Calculated properties

We ran vdW-DF3-opt2 on monoclinic Zr2PdS4 (Pm) and found that its volume is 20.5 Å³ per atom.
When hexagonal Sn3ZnCa2 (P63/mmc) is calculated with DFT (r2SCAN), the volume is 27.6 Å³ per atom.